Calculated properties

layered hexagonal (held flat) ZnO with Y on 4.17% of the cation sites and compensating vacancies on 2.08% of the cation sites, stress-free, one quasi-random Zn45Y2O48 cell by r2SCAN+rVV10 -> effective coordination number (ECN) of Zn 4.4, mean bond length of zinc atoms 2.026 angstrom, effective coordination number (ECN) of Y 4.6, mean bond length of yttrium atoms 2.211 angstrom, effective coordination number (ECN) of O 4.3, mean bond length of oxygen atoms 2.031 angstrom
zb-ZnO:Na,Ga with Na on 8.33% and Ga on 8.33% of cation sites, stress-free, one quasi-random Zn40Na4Ga4O48 cell by r2SCAN+rVV10 -> effective coordination number (ECN) of Zn 3.9, mean bond length of zinc atoms 1.964 angstrom, effective coordination number (ECN) of Ga 3.9, mean bond length of gallium atoms 1.863 angstrom, effective coordination number (ECN) of Na 4.0, mean bond length of sodium atoms 2.183 angstrom
h-BN-like Zn₀.₆₇Mg₀.₃₃O with 8.33% Ca substitution on the cation sublattice, layers constrained to be planar, stress-free, one quasi-random Zn28Mg16Ca4O48 cell by r2SCAN+rVV10 -> effective coordination number (ECN) of Zn 4.6, mean bond length of zinc atoms 2.045 angstrom, effective coordination number (ECN) of Mg 4.7, mean bond length of magnesium atoms 2.038 angstrom, effective coordination number (ECN) of Ca 4.9, mean bond length of calcium atoms 2.213 angstrom
ZnS (wurtzite), Ca content 8.33% of cation sites, stress-free, one quasi-random Zn44Ca4S48 cell by r2SCAN+rVV10 -> effective coordination number (ECN) of Zn 4.0, mean bond length of zinc atoms 2.334 angstrom, effective coordination number (ECN) of Ca 4.1, mean bond length of calcium atoms 2.646 angstrom, effective coordination number (ECN) of S 3.9, mean bond length of sulfur atoms 2.344 angstrom